calcite-type VBO3, transition: Curie by HSE06 fit to orders => mean-field Curie temperature by the fit to orders in HSE06 38 K, Curie-Weiss temperature by the fit to orders in HSE06 38 K, magnon bandwidth by the fit to orders in HSE06 22 meV, spin-wave stiffness by the fit to orders in HSE06 19 meV Å²